Calculated properties

Compound  Space group  Case  Theory  Remark  Result
Sr2V3O9  Cc  -  r2SCAN+U  -  vibrational contribution to the free energy at 50 K 69 meV/atom; vibrational contribution to the free energy at 100 K 67 meV/atom; vibrational contribution to the free energy at 200 K 57 meV/atom; vibrational contribution to the free energy at 298 K 38 meV/atom; vibrational contribution to the free energy at 600 K -53 meV/atom; vibrational contribution to the free energy at 1000 K -229 meV/atom
MgMnO3  R-3  at 300 K  r2SCAN+U  -  ω at 50% κph accumulation 107 cm⁻¹; ω at 90% κph accumulation 277 cm⁻¹
Na4Ga3Ge3O12Cl  P-43n  -  r2SCAN  -  vibrational contribution to the free energy at 50 K 66 meV/atom; vibrational contribution to the free energy at 100 K 64 meV/atom; vibrational contribution to the free energy at 200 K 53 meV/atom; vibrational contribution to the free energy at 298 K 34 meV/atom; vibrational contribution to the free energy at 600 K -60 meV/atom; vibrational contribution to the free energy at 1000 K -239 meV/atom
ZnMnAsO6  P-31c  -  r2SCAN+U  without LO-TO splitting  top zone-centre optical mode 702 cm⁻¹
HoBi2O4Br  P4/mmm  holes  HSE06  -  max. power factor/τ (Seebeck magnitude ≥ 100 μV/K, T = 300 K) 10 ×10¹⁰ W/(m K² s)
SrTiN2  P4/nmm  at 300 K  r2SCAN  -  lattice thermal conductivity κL 11 W m-1 K-1; kL (no isotope scattering) 11 W m-1 K-1; lattice thermal conductivity of a polycrystal with 100 nm grains 7.3 W m-1 K-1; lattice thermal diffusivity (D_lat) 4.8 mm²/s; isochoric volumetric heat capacity 2.21 MJ/(m³ K); Cv-weighted anharmonic phonon linewidth as % of frequency 1.5
SrAl2SiO3N2  P212121  T/K = 600  r2SCAN  -  lattice contribution to the thermal conductivity parallel to a 2.1 W m-1 K-1; lattice thermal conductivity along the b axis 2.3 W m-1 K-1; κ_lat (c axis) 1.8 W m-1 K-1
NaClO4·2H2O  P-1  holes  HSE06 + SOC  The holes are so heavy that they may hop rather than move in bands, which the calculation assumes  Seebeck coefficient at 600 K and a carrier concentration of 1e+18 cm⁻³ 851 μV K⁻¹; Seebeck coefficient at 600 K and a carrier concentration of 1e+19 cm⁻³ 653 μV K⁻¹; Seebeck coefficient at 600 K and a carrier concentration of 1e+20 cm⁻³ 454 μV K⁻¹; Seebeck coefficient at 600 K and a carrier concentration of 1e+21 cm⁻³ 256 μV K⁻¹
Tm2CdS4  Fd-3m  -  r2SCAN  -  position of the strongest infrared absorption band 190 cm⁻¹; intensity of the strongest infrared line 1934 km/mol; total IR intensity 2918 km/mol; highest LO frequency of the IR-active modes 327 cm⁻¹
Sn3WO6  C2/c  -  r2SCAN+rVV10  -  centroid of the Sn-projected phonon DOS 121 cm⁻¹; centroid of the W-projected phonon DOS 194 cm⁻¹; centroid of the O-projected phonon DOS 419 cm⁻¹
FeVSe2  P-4m2  T/K = 300  r2SCAN+rVV10  -  κ-weighted median phonon group velocity for transport along the most conductive direction 1.9 km s⁻¹; median relaxation time of heat-carrying phonons along the highest-κ direction 18 ps
NaPr2OsO6  P21/c  T/K = 300  r2SCAN  -  lattice thermal conductivity κL 3.7 W m-1 K-1; kL (no isotope scattering) 3.7 W m-1 K-1; lattice thermal conductivity of a polycrystal with 100 nm grains 2.5 W m-1 K-1; lattice thermal diffusivity (D_lat) 1.5 mm²/s; isochoric volumetric heat capacity 2.51 MJ/(m³ K); Cv-weighted anharmonic phonon linewidth as % of frequency 2.6
Ba2ZnGe2OS6  P-421m  at 600 K  r2SCAN  -  3rd-order/2nd-order force ratio in percent for thermal displacements with classical statistics 26; four-phonon scattering as a percentage of all scattering of heat-carrying phonons 16; off-diagonal contribution to lattice thermal conductivity in percent 18
ordered In0.75Al0.25Sb  P-43m  -  HSE06 + SOC  -  undoped Seebeck coefficient at 600 K -366 μV K⁻¹; undoped Seebeck coefficient at 900 K -249 μV K⁻¹
CrV2S6  P2/c  -  r2SCAN+rVV10  without LO-TO splitting  top zone-centre optical mode 441 cm⁻¹
Ni2VO3(PO4)  Cm  -  r2SCAN+U and HSE06  signs depend on the cell's orientation  piezoelectric stress coefficient e31 -0.17 C m⁻²; piezoelectric stress coefficient e32 -0.12 C m⁻²; piezoelectric stress coefficient e33 0.41 C m⁻²; piezoelectric stress coefficient e35 0.09 C m⁻²
NbIrS4  Pmn21  holes  HSE06 + SOC  -  peak thermoelectric power factor per relaxation time at 300 K 7.3 ×10¹⁰ W/(m K² s); peak thermoelectric power factor per relaxation time at 600 K 11 ×10¹⁰ W/(m K² s); peak thermoelectric power factor per relaxation time at 900 K 16 ×10¹⁰ W/(m K² s)
CrTiSnO6  P42nm  -  r2SCAN+U and HSE06  -  total IR intensity 17133 km/mol; highest LO frequency of the IR-active modes 822 cm⁻¹
LaPt  Cmcm  -  PBEsol + SOC  -  plasma frequency ωp 5.0 eV; rms electron speed at EF 0.58 ×10⁶ m/s; DOS at EF summed over both spin channels 0.68 per eV per atom; electron-phonon coupling parameter λep 0.41; λtr 0.39; λtr-weighted median phonon energy 9.3 meV
BaSrAl4O8  Imm2  T/K = 300  r2SCAN  -  lattice thermal conductivity κL 3.7 W m-1 K-1; kL (no isotope scattering) 3.7 W m-1 K-1; lattice thermal conductivity of a polycrystal with 100 nm grains 2.9 W m-1 K-1; lattice thermal diffusivity (D_lat) 1.8 mm²/s; isochoric volumetric heat capacity 2.10 MJ/(m³ K); Cv-weighted anharmonic phonon linewidth as % of frequency 1.7
Mg2GeO4 (magnesium orthogermanate)  Imma  T/K = 300  r2SCAN  -  phonon frequency at 50% of cumulative κ_lat (grain size 100 nm) 119 cm⁻¹; phonon frequency at 90% of cumulative κ_lat (grain size 100 nm) 321 cm⁻¹
Mg2Sn3O8  P63mc  -  r2SCAN  -  static εr 9.0
AgSe2  Pnnm  -  r2SCAN  -  centroid of the Ag-projected phonon DOS 88 cm⁻¹; centroid of the Se-projected phonon DOS 130 cm⁻¹
tetragonal LuLF  -  T/K = 600  r2SCAN  -  κL along a in a single 100 nm grain 2.1 W m-1 K-1; grain-interior phonon thermal conductivity parallel to b at 100 nm grain size 2.1 W m-1 K-1; single-grain lattice thermal conductivity κl (c axis, 100 nm grain) 2.5 W m-1 K-1